Calculations on Mg$_{6}$CdAl in P4/mmm, no. 123 with mBEEF yield a D(E) averaged from about 0.2 eV below to about 0.2 eV above E$_{F}$ of 0.370 states/eV per atom.